DFT results

hybrid DFT (HSE06) predicts that Li3Mn(PO4)2 (C2/c) has a sizes of the largest moments within atomic spheres (Mn) of 3.27 μB.
hybrid DFT (HSE06) predicts that Co(NO3)2·2H2O (P21/c) has a sizes of the largest moments within atomic spheres (Co) of 2.63 μB.
hybrid DFT (HSE06) gives Eu2FeB2O6 (C2/m) a sizes of the largest moments within atomic spheres (Eu) of 6.81 μB and a sizes of the largest moments within atomic spheres (Fe) of 3.49 μB.
hybrid DFT (HSE06) predicts that Ba7AgB6O18 (P-1) has a sizes of the largest moments within atomic spheres (O) of 0.19 μB.
hybrid DFT (HSE06) gives lithium zinc cobalt fluoride (Li2ZnCoF6) (R3) a sizes of the largest moments within atomic spheres (Co) of 2.64 μB.
hybrid DFT (HSE06) gives CsTi3Si2O25P6 (C2/c) a sizes of the largest moments within atomic spheres (Ti) of 0.72 μB.
hybrid DFT (HSE06) predicts that usovite-type Fe2CuCaBa2F14 has a sizes of the largest moments within atomic spheres (Fe) of 4.09 μB, a sizes of the largest moments within atomic spheres (Cu) of 0.81 μB and a sizes of the largest moments within atomic spheres (F) of 0.11 μB.
hybrid DFT (HSE06) gives Co5Ba5O13F (Cc) a sizes of the largest moments within atomic spheres (Co) of 3.00 μB and a sizes of the largest moments within atomic spheres (O) of 0.31 μB. As measured, Co5Ba5O13F (10H, P63/mmc) has an ordered moment of 2.5 μB (for Co, tetrahedral Co4+ site, moments perpendicular to c).
hybrid DFT (HSE06) predicts that lithium manganese platinum oxide (Li4MnPtO6) (C2) has a sizes of the largest moments within atomic spheres (Mn) of 2.68 μB.
hybrid DFT (HSE06) predicts that CsMnInCl6 (P312) has a sizes of the largest moments within atomic spheres (Mn) of 4.50 μB.
hybrid DFT (HSE06) gives Li3CoCO7P (P2_1/m) a sizes of the largest moments within atomic spheres (Co) of 2.61 μB.
hybrid DFT (HSE06) predicts that magnesium nickel manganese fluoride (MgNiMnF6) (P-31c) has a sizes of the largest moments within atomic spheres (Mn) of 4.32 μB and a sizes of the largest moments within atomic spheres (Ni) of 1.75 μB.
hybrid DFT (HSE06) predicts that magnesium titanium oxide (Mg2Ti7O15) (P2_1/m) has a sizes of the largest moments within atomic spheres (Ti) of 0.65 μB.
hybrid DFT (HSE06) gives PbNiIn2O6 (R3) a sizes of the largest moments within atomic spheres (Ni) of 1.72 μB.
hybrid DFT (HSE06) gives actinium mercury fluoride (AcHg2F8) (I422) a sizes of the largest moments within atomic spheres (Hg) of 0.17 μB.
hybrid DFT (HSE06) gives rubidium chromium oxide (RbCr3O8) (C2/m) a sizes of the largest moments within atomic spheres (Cr) of 2.36 μB.
hybrid DFT (HSE06) gives FeV(PO4)2 (P1) a sizes of the largest moments within atomic spheres (Fe) of 4.01 μB and a sizes of the largest moments within atomic spheres (V) of 1.59 μB.
hybrid DFT (HSE06) predicts that strontium chromium oxide (Sr2CrO4) (P2_1/m) has a sizes of the largest moments within atomic spheres (Cr) of 1.51 μB.
hybrid DFT (HSE06) gives thallium copper zinc fluoride (Tl3Cu2ZnF9) (P-3m1) a sizes of the largest moments within atomic spheres (Cu) of 0.86 μB.
hybrid DFT (HSE06) gives Ni7P6O24 (P-1) a sizes of the largest moments within atomic spheres (Ni) of 1.71 μB and a sizes of the largest moments within atomic spheres (O) of 0.27 μB.
hybrid DFT (HSE06) predicts that barium strontium iridium oxide (Ba3SrIr2O9) (P-3m1) has a sizes of the largest moments within atomic spheres (Ir) of 0.87 μB and a sizes of the largest moments within atomic spheres (O) of 0.24 μB.
hybrid DFT (HSE06) gives cesium chromium bromide (Cs3Cr2Br7) (I4/mmm) a sizes of the largest moments within atomic spheres (Cr) of 3.61 μB.
hybrid DFT (HSE06) gives thallium strontium vanadium chloride (Tl2SrVCl6) (R-3) a sizes of the largest moments within atomic spheres (V) of 2.49 μB.
hybrid DFT (HSE06) gives Cr2P3TeO12 (Cc) a sizes of the largest moments within atomic spheres (Cr) of 2.40 μB and a sizes of the largest moments within atomic spheres (Te) of 0.20 μB.